First-principles data

HSE06 predicts that cubic CaSr$_{3}$F$_{8}$ (space group Pm-3m) (remark: doubtful: it includes the strain energy of another functional's geometry) has an energy of mixing from CaF2 and SrF2 in the Fm-3m structure of 10.65 meV/atom.